Calculated properties

Calculations on Ca2MgTeO6 (P21/c) with DD-r2SCANH with spin-orbit coupling yield a calculated energy band gap of 6.78 eV.
With HSE06, we obtain for Hf$_{2}$BiAgO$_{6}$ (Pmc2$_{1}$) a calculated energy band gap of 3.77 eV.
Calculations on RbAg$_{3}$CdC$_{6}$N$_{6}$ (P312) with r²SCAN yield a calculated energy band gap of 2.90 eV.
With HSE06, we obtain for AuCs$_{3}$O$_{3}$ (C2/m) a calculated energy band gap of 3.13 eV.
With r²SCAN, we obtain for WVN$_{2}$ (P6$_{3}$/mmc) (spin-restricted) a calculated energy band gap of 0.00 eV.
Calculations on Ba$_{4}$SbCl$_{5}$ (Immm) with GW (G₀W₀@HSE06) yield a calculated energy band gap of 2.82 eV.
Calculations on Cs$_{7}$SbTe (F$\bar{4}$3m) with HSE06 yield a calculated energy band gap of 0.28 eV.
Calculations on RuNaO$_{3}$ (Pnma) with r²SCAN yield a calculated energy band gap of 0.32 eV.